Calculated properties

[DFT (r2SCAN)] sulfur solute at the Σ5 (310)[001] coincidence-site-lattice symmetric tilt boundary in bcc tungsten, substituting on the most open W site, one solute atom per 0.79 nm² (remark: this method missed its lab check): energy change on moving the solute from a substitutional site in bulk W to the segregation site = -1.73 eV